## La2Sc2Mg15 (space group R-3m)
r2SCAN results
Sc local moment: 0.40 μB

## CsSrRhF6 (space group Imma)
r2SCAN results
energy above the convex hull: 22 meV/atom
cohesive energy: 4.39 eV per atom
theoretical density: 4.54 g/cm³

## Rh2Pt (space group Pnma)
r2SCAN results
volume-normalized absorption cross section of a small nanosphere in water (400–700 nm): 7.1 μm²/μm³
volume-normalized absorption cross section of a small nanosphere in water (700–1350 nm): 1.5 μm²/μm³

## SrAu3Sc4O12 (space group Im-3)
r2SCAN results
Au–O nearest-neighbor distance: 2.01 Å
Sc–O nearest-neighbor distance: 2.11 Å
Sr–O nearest-neighbor distance: 2.76 Å

## Ca3Au9Si2 (space group Pnnm)
r2SCAN results
heat of formation: -0.59 eV per atom

## Sr2AlMoO6 (space group I4/mmm)
r2SCAN+U results
effective mass of electrons: 1.10 mₑ

## MgTaRu2 (space group P4/mmm)
r2SCAN results
Bader volume averaged over Mg sites: 5.2 Å^3
Bader volume averaged over Ta sites: 12.9 Å^3
Bader volume averaged over Ru sites: 21.6 Å^3

## V2Ir5Pt (space group Amm2)
r2SCAN results
imaginary dielectric function ε2 (interband only) at 3 eV: 33
imaginary dielectric function ε2 (interband only) at 5 eV: 10

## β-BiI
r2SCAN+rVV10 results
number of electrons in occupied 6s states per Bi atom: 1.9
occupied Bi 6s band center relative to the valence band maximum: -10.33 eV
number of electrons in occupied 6p states per Bi atom: 2.8
number of electrons in occupied 5p states per I atom: 5.2
occupied I 5p band center relative to the valence band maximum: -2.59 eV

## Rb2MgCdCl6 (space group R-3m)
r2SCAN+rVV10 results
number of electrons in occupied 4p states per Rb atom: 6.0
occupied Rb 4p band center relative to the valence band maximum: -8.63 eV
number of electrons in occupied 4d states per Cd atom: 10
occupied Cd 4d band center relative to the valence band maximum: -6.53 eV
number of electrons in occupied 3p states per Cl atom: 5.7
occupied Cl 3p band center relative to the valence band maximum: -1.23 eV

## Na16Ba6N (space group Im-3m)
r2SCAN results
G-modulus: 4.8 GPa
Young's modulus of elasticity: 12.4 GPa
Poisson's ratio (μ): 0.28
theoretical density: 2.08 g/cm³
hydrostatic bulk modulus: 9.2 GPa
universal anisotropic index: 0.38

## LaVFe11 (space group Imm2)
r2SCAN results
V–Fe nearest-neighbor distance: 2.36 Å
shortest Fe–Fe distance: 2.38 Å
La–Fe nearest-neighbor distance: 3.09 Å